Computed values

Mo2NbS2Se4 (space group Cm, monoclinic)
functional: r²SCAN+D3(BJ)
avg. interlayer spacing: 6.285 Å

SnSb3Te6 (space group Cm)
functional: r²SCAN+D3(BJ)
avg. interlayer spacing: 10.30 Å

S2Se2SnV (space group Pm, monoclinic)
functional: r²SCAN+D3(BJ)
avg. interlayer spacing: 5.853 Å

HfSTe (space group P21/m, monoclinic)
functional: r²SCAN+D3(BJ)
avg. interlayer spacing: 6.653 Å

HgTeSe2 (space group C2/m)
functional: HSE06+D3
avg. interlayer spacing: 3.798 Å

ordered Sn0.5Ge0.5Se (space group P21/c, monoclinic)
functional: r²SCAN+rVV10
avg. interlayer spacing: 5.643 Å

BiS2Sb3Te4 (space group Pm, monoclinic)
functional: HSE06+D3
avg. interlayer spacing: 10.08 Å

Mo2S3Te (space group P2/m)
functional: HSE06+D3
avg. interlayer spacing: 6.524 Å

CaThBr6 (calcium thorium bromide) (space group Pmma, orthorhombic)
functional: r²SCAN+D3(BJ)
remark: doubtful: a label or description may not fit the structure that was computed
avg. interlayer spacing: 12.24 Å

Hf4VS8Se2 (space group Cm)
functional: r²SCAN+D3(BJ)
avg. interlayer spacing: 5.919 Å

SSeW (space group Pm, monoclinic)
functional: r²SCAN+D3(BJ)
avg. interlayer spacing: 6.391 Å

AsITe (space group P21/m, monoclinic)
functional: HSE06+D3
avg. interlayer spacing: 7.020 Å

Hf2S5SeTi (space group Cm, monoclinic)
functional: HSE06+D3
avg. interlayer spacing: 6.021 Å

Se4TeZr (space group P2/m, monoclinic)
functional: HSE06+D3
avg. interlayer spacing: 6.261 Å

VCl3 (space group C2/m)
functional: rVV10
avg. interlayer spacing: 5.769 Å

ordered WS1.5Se0.5 (space group Cm, monoclinic)
functional: rev-vdW-DF2
avg. interlayer spacing: 6.298 Å

MgB2F8 (space group C2/m), sheet, 2 layers
functional: r²SCAN+D3(BJ)
remark: doubtful
avg. interlayer spacing: 5.627 Å

HfNbSn2S8 (hafnium niobium tin sulfide) (space group Pm, monoclinic)
functional: r²SCAN+D3(BJ)
avg. interlayer spacing: 5.873 Å

Sn2PtSe6 (space group R-3), sheet, 2 layers
functional: r²SCAN+rVV10
remark: doubtful: two programs disagree under rev-vdW-DF2
avg. interlayer spacing: 6.072 Å

BiSbSc2Te6 (space group Pm, monoclinic)
functional: HSE06+D3
avg. interlayer spacing: 10.20 Å

HfTiV2Se8 (hafnium titanium vanadium selenide) (space group C2/m, monoclinic)
functional: r²SCAN+D3(BJ)
avg. interlayer spacing: 6.093 Å

NbWTe4 (niobium tungsten telluride) (space group Cm, monoclinic)
functional: rev-vdW-DF2
avg. interlayer spacing: 6.846 Å

Hf2VTe6 (space group C2/m)
functional: r²SCAN+D3(BJ)
avg. interlayer spacing: 6.946 Å

KOsOBr4 (space group C2/m)
functional: r²SCAN+D3(BJ)
avg. interlayer spacing: 6.293 Å

S3Se7Sn3Zr2 (space group Cm, monoclinic)
functional: r²SCAN+D3(BJ)
avg. interlayer spacing: 6.165 Å

ZrReS4 (zirconium rhenium sulfide) (space group C2/m, monoclinic)
functional: r²SCAN+rVV10
avg. interlayer spacing: 6.031 Å

HfSnPtSe6 (hafnium tin platinum selenide) (space group Cm, monoclinic)
functional: HSE06+D3
avg. interlayer spacing: 6.235 Å

TaMoS4 (space group Pc)
functional: r²SCAN+D3(BJ)
avg. interlayer spacing: 6.050 Å

Ca2CdI6 (calcium cadmium iodide) (space group C2/m, monoclinic)
functional: HSE06+D3
avg. interlayer spacing: 7.168 Å

Sb2SeTe2 (space group C2/m, monoclinic)
functional: HSE06+D3
avg. interlayer spacing: 10.11 Å

AgGaP2S6 (space group C2)
functional: HSE06+D3
avg. interlayer spacing: 6.606 Å

VCdI4 (vanadium cadmium iodide) (space group C2/m, monoclinic)
functional: HSE06+D3
avg. interlayer spacing: 6.969 Å